Calculated properties

monoclinic Rb2NaCo(CN)6 in P21/c, monoclinic | DFT-r2SCAN | N rms displacement from equilibrium along a, ⟨u_a²⟩^(1/2), at 298 K 0.188 Å | RMS atomic displacement (N, b axis, 298 K) 0.183 Å | root mean square atomic displacement (N, ∥ c, 298 K) 0.192 Å
rhombohedral NiTi3V2(PO4)6 in R3, rhombohedral | r²SCAN+U | root mean square atomic displacement (P, ∥ c, 298 K) 0.069 Å | root mean square atomic displacement (P, ⊥ c, 298 K) 0.060 Å | root mean square atomic displacement (O, ∥ c, 298 K) 0.092 Å | root mean square atomic displacement (O, ⊥ c, 298 K) 0.093 Å
orthorhombic ZnSbF7 in Imma, orthorhombic | DFT-r2SCAN | Zn rms displacement from equilibrium along a, ⟨u_a²⟩^(1/2), at 298 K 0.088 Å | RMS atomic displacement (Zn, b axis, 298 K) 0.118 Å | root mean square atomic displacement (Zn, ∥ c, 298 K) 0.153 Å | Sb rms displacement from equilibrium along a, ⟨u_a²⟩^(1/2), at 298 K 0.123 Å | RMS atomic displacement (Sb, b axis, 298 K) 0.127 Å | root mean square atomic displacement (Sb, ∥ c, 298 K) 0.149 Å
monoclinic MnPtPaO6 in C2/c, monoclinic | DFT-r2SCAN | Mn rms displacement from equilibrium along a, ⟨u_a²⟩^(1/2), at 298 K 0.064 Å | RMS atomic displacement (Mn, b axis, 298 K) 0.076 Å | root mean square atomic displacement (Mn, ∥ c, 298 K) 0.069 Å | Pt rms displacement from equilibrium along a, ⟨u_a²⟩^(1/2), at 298 K 0.053 Å | RMS atomic displacement (Pt, b axis, 298 K) 0.057 Å | root mean square atomic displacement (Pt, ∥ c, 298 K) 0.062 Å
monoclinic SrCoP2O7 in P21/c, monoclinic | r²SCAN+U | Sr rms displacement from equilibrium along a, ⟨u_a²⟩^(1/2), at 298 K 0.079 Å | RMS atomic displacement (Sr, b axis, 298 K) 0.087 Å | root mean square atomic displacement (Sr, ∥ c, 298 K) 0.093 Å | Co rms displacement from equilibrium along a, ⟨u_a²⟩^(1/2), at 298 K 0.086 Å | RMS atomic displacement (Co, b axis, 298 K) 0.078 Å | root mean square atomic displacement (Co, ∥ c, 298 K) 0.080 Å
monoclinic MgNiF5 in P21/c, monoclinic | r²SCAN+U | F rms displacement from equilibrium along a, ⟨u_a²⟩^(1/2), at 298 K 0.103 Å | RMS atomic displacement (F, b axis, 298 K) 0.103 Å | root mean square atomic displacement (F, ∥ c, 298 K) 0.111 Å
monoclinic celsian BaAl2Si2O8 | DFT-r2SCAN | Si rms displacement from equilibrium along a, ⟨u_a²⟩^(1/2), at 298 K 0.075 Å | RMS atomic displacement (Si, b axis, 298 K) 0.076 Å | root mean square atomic displacement (Si, ∥ c, 298 K) 0.074 Å | O rms displacement from equilibrium along a, ⟨u_a²⟩^(1/2), at 298 K 0.106 Å | RMS atomic displacement (O, b axis, 298 K) 0.106 Å | root mean square atomic displacement (O, ∥ c, 298 K) 0.102 Å
rhombohedral Mn2ScInO6 in R3, rhombohedral | r²SCAN+U | root mean square atomic displacement (O, ∥ c, 298 K) 0.079 Å | root mean square atomic displacement (O, ⊥ c, 298 K) 0.073 Å
orthorhombic CrUSe3 in Pnma, orthorhombic | DFT-r2SCAN | Se rms displacement from equilibrium along a, ⟨u_a²⟩^(1/2), at 298 K 0.095 Å | RMS atomic displacement (Se, b axis, 298 K) 0.093 Å | root mean square atomic displacement (Se, ∥ c, 298 K) 0.098 Å
orthorhombic BeAl2O4 in Pnma, orthorhombic | DFT-r2SCAN | Be rms displacement from equilibrium along a, ⟨u_a²⟩^(1/2), at 298 K 0.069 Å | RMS atomic displacement (Be, b axis, 298 K) 0.067 Å | root mean square atomic displacement (Be, ∥ c, 298 K) 0.056 Å | Al rms displacement from equilibrium along a, ⟨u_a²⟩^(1/2), at 298 K 0.053 Å | RMS atomic displacement (Al, b axis, 298 K) 0.053 Å | root mean square atomic displacement (Al, ∥ c, 298 K) 0.054 Å
Mg5SeS4 in I4/mmm | DFT-r2SCAN | root mean square atomic displacement (Mg, ∥ c, 298 K) 0.100 Å | root mean square atomic displacement (Mg, ⊥ c, 298 K) 0.098 Å | root mean square atomic displacement (Se, ∥ c, 298 K) 0.082 Å | root mean square atomic displacement (Se, ⊥ c, 298 K) 0.079 Å | root mean square atomic displacement (S, ∥ c, 298 K) 0.079 Å | root mean square atomic displacement (S, ⊥ c, 298 K) 0.085 Å
monoclinic InGa2CrS6 in C2/c, monoclinic | DFT-r2SCAN | Cr rms displacement from equilibrium along a, ⟨u_a²⟩^(1/2), at 298 K 0.082 Å | RMS atomic displacement (Cr, b axis, 298 K) 0.078 Å | root mean square atomic displacement (Cr, ∥ c, 298 K) 0.076 Å | S rms displacement from equilibrium along a, ⟨u_a²⟩^(1/2), at 298 K 0.115 Å | RMS atomic displacement (S, b axis, 298 K) 0.102 Å | root mean square atomic displacement (S, ∥ c, 298 K) 0.092 Å